DFT results

Crystal  System  Functional  Theoretical direct band gap [eV]
RbInTe$_{2}$  (101) surface slab, about 8 Å thick, with K for the outermost Rb  GGA-PBEsol  1.473
BP  (110) surface slab, about 11 Å thick, with As for the outermost P  GGA-PBE  1.409